Computed values

Within Boltzmann equation in r2SCAN+rVV10, LiBC (P63/mmc) is found to have a relative coherence contribution to the lattice thermal conductivity at 300 K (BTE, r2SCAN) of 0.36 %, a ratio of maximum to minimum directional lattice thermal conductivity at 300 K from the Boltzmann transport equation with the r2SCAN functional of 4.74, a lattice thermal conductivity along the least conductive direction at 300 K (BTE, r2SCAN) of 27.99 W/(m K), an average phonon broadening relative to mode frequency at 300 K from the BTE with the r2SCAN functional of 0.66 %, a κ_l,avg (300 K, phonon BTE, r2SCAN) of 97.80 W/(m K) and a r²SCAN+rVV10 κ_l,avg at T = 300 K and grain size d = 20 nm of 28.52 W/(m K). The (001) surface of ScZn12 (I4/mmm) was studied in r2SCAN, where its surface energy γ equals 1.19 J m-2. Y3CBi (Cmmm) was studied in r2SCAN, where its shear modulus μ equals 46 GPa and its Young modulus equals 113 GPa. Within DD-r2SCANH with spin-orbit coupling, hexagonal BCa3O3Sb (#194) is found to have a DD-r²SCANH E_g(min. direct) − E_g(fundamental) of 0.41 eV.